rev-vdW-DF2//r²SCAN+rVV10 predicts that the etch step (*N)2(*NH)SiF + HF(g) → (*N)(*NH)SiF2 + *NH (HF breaking the Si-N back bond (to *N)) on (0001) face of beta-Si3N4 bearing 6.0 fluorine atoms and 6.0 NH groups per square nanometer (1.50 nm² cell) (remark: not checked against measurements) has a ΔE_ads prior to reaction (< 0 when bound) of -0.17 eV.
r²SCAN+rVV10 gives the reaction O-Ta(NMe2)4* + N2H4 → O-Ta(NMe2)3(NHNH2)* + HNMe2 (co-reactant's ligand exchange; following O-H* + Ta(NMe2)5 → O-Ta(NMe2)4* + HNMe2; the grafted Ta is bonded to one O of the surface) on α-cristobalite SiO2(101) with 4.9 single silanols per nm² (1.63 nm² cell) (remark: not checked against measurements) a ΔE_ads of the pre-reaction complex (negative when bound) of -0.82 eV, an overall reaction energy ΔE (isolated reactants → isolated products) of -0.24 eV, a final-state energy with the by-product desorbed, referenced to the isolated reactants (best site found) of -0.53 eV, an E(adsorbed products before desorption) − E(separated reactants) of -1.33 eV and an energy change on desorption of the product molecule (adsorbed → gas) of 1.09 eV.